DFT results

Task: estimate the r²SCAN+rVV10 result for a free-standing (101) film of 8 cation layers cut from polar orthorhombic (Pca21) ZrO2 (polar axis c, with 3 × (O replaced by 2 F) on each face per 37 Å² cell) (remark: not checked against measurements; includes the effect of the field from its faces' net charge; it may have no barrier to the lower form; only metastable).
Answer: excess stress per face along the cell's 5.06 Å edge (positive if tensile) -0.55 N/m, excess stress per face perpendicular to the cell's 5.06 Å edge (positive if tensile) -1.53 N/m and magnitude of the shear excess stress per face along the cell's 5.06 Å edge 0.46 N/m